Calculated properties

## OH-terminated amorphous HfO₂ (6.7 OH nm⁻²), reaction O-H* + HfI4 → O-HfI3* + HI at a full inhibitor layer of butanethiol (bound by BuSH + OH* → C4H9S* + H2O; 3.3 per nm²), supercell area of 1.19 nm²
HSE06-D3(BJ)//r2SCAN+rVV10 results
remark: not checked against measurements; one patch of a glass that a learned potential made
energy of the transition state with respect to the separated reactants: -0.18 eV
E_TS − E_IS, with the adsorbed state as initial state (IS): 1.50 eV
E_TS(inhibited) − E_TS(uninhibited), each at its best site: 2.42 eV
E(adsorbed products) − E(separated reactants): -0.36 eV
E(separated products) − E(separated reactants): -0.13 eV

## amorphous Si₃N₄ film surface with NH₂ and NH site densities of 4.3 and 4.3 nm⁻², respectively, reaction N-H* + Ru(EtCp)2 → N-Ru(EtCp)* + EtCpH (Ru(EtCp)2 = bis(ethylcyclopentadienyl)ruthenium) at a full inhibitor layer of pivalic acid (bound by tBuCOOH + NH2* → C5H9O2* + NH3; 3.4 per nm²), supercell area of 1.16 nm²
rev-vdW-DF2//r2SCAN+rVV10 results
remark: not checked against measurements; a structure isn't fully relaxed; from a constrained structure, not a true saddle; its edge-sharing tetrahedra may be unusually reactive; one patch of a glass that a learned potential made; the slab has a lower form
energy of the transition state with respect to the separated reactants: 9.30 eV
E_TS − E_IS, with the adsorbed state as initial state (IS): 9.88 eV
E_TS(inhibited) − E_TS(uninhibited), each at its best site: 7.68 eV

## bare (0001) face of ruthenium, reaction Ru(acac)2(CO)2 → Ru(acac)2(CO)* + CO* (Ru(acac)2(CO)2 = bis(acetylacetonato)dicarbonylruthenium) at a full inhibitor layer of (dimethylamino)trimethylsilane (bound by SiMe3(NMe2) → SiC5H14N* + ½ H2; 1.9 per nm²), supercell area of 1.57 nm²
optB88-vdW//r2SCAN+rVV10 results
remark: not checked against measurements; a lower path may exist; the inhibitors move aside, over an unknown barrier; the top may be a constrained point on the way into the layer
energy of the transition state with respect to the separated reactants: -0.40 eV
E_TS(inhibited) − E_TS(uninhibited), each at its best site: 2.47 eV

## OH-terminated amorphous Al₂O₃ (7.2 OH nm⁻²), reaction [C5H7O2]* + MoOF4 → F* + [C5H7O2]MoOF3* at a full inhibitor layer of acetylacetone (enol) (bound by Hacac + OH* → C5H7O2* + H2O; 3.6 per nm²), less one molecule per cell,, supercell area of 1.11 nm²
rev-vdW-DF2//r2SCAN+rVV10 results
remark: not checked against measurements; one patch of a glass that a learned potential made; the slab has a lower form
energy of the transition state with respect to the separated reactants: 0.80 eV
E_TS − E_IS, with the adsorbed state as initial state (IS): 1.78 eV
E(adsorbed products) − E(separated reactants): 0.21 eV

## amorphous SiO2 with 4.1 OH per nm², reaction O-[C4H12NSi]* + MoOCl4 → O-MoCl4(O[C4H12NSi])* at a full inhibitor layer of bis(dimethylamino)dimethylsilane (bound by SiMe2(NMe2)2 + H* → SiC4H12N* + C2H7N; 2.1 per nm²), less one molecule per cell,, 1.45 nm² cell
rev-vdW-DF2//r2SCAN+rVV10 results
remark: not checked against measurements; one patch of a glass that a learned potential made; the reference layer relaxed to a lower form; the slab has a lower form
energy of the transition state with respect to the separated reactants: 1.59 eV
E(adsorbed products) − E(separated reactants): 0.18 eV

## bare (110) face of tungsten, reaction [C6H13S]* + HfCl4 → Cl* + [C6H13S]HfCl3 at a full inhibitor layer of hexanethiol (bound by HexSH → C6H13S* + ½ H2; 6.1 per nm²), supercell area of 1.48 nm²
r2SCAN+rVV10 results
remark: not checked against measurements; a higher saddle may lie on the way; an unconfirmed saddle
energy of the transition state with respect to the separated reactants: 1.91 eV
E_TS − E_IS, with the adsorbed state as initial state (IS): 2.19 eV